Computed values

At the r²SCAN+D3(BJ) level, NbPtS₂Se₂ (P6̄m2) shows a formation energy of -0.6 eV/atom.

According to DFT-LDA, Sn₃CdO₄ (Cm) (remark: doubtful: it includes the strain energy of another functional's geometry) has a formation energy of -1.3 eV/atom.